Computed values

crystal & space group & functional & result & observed \\
\hline
MgNb2O6 & P21/c & r²SCAN & E_above_hull 81 meV per atom; cohesion energy 6.43 eV per atom; ρ$_{calc}$ 4.72 g/cc & MgNb2O6 (magnocolumbite, Pbcn): density 4.99 g/cm³ \\
defect chalcopyrite HgGa2Te4 & I-4 & r2SCAN+rVV10 & EFG V$_{zz}$ (Te) -25.9 ×10²¹ V/m²; η$_{Q}$(Te) 0.51 & - \\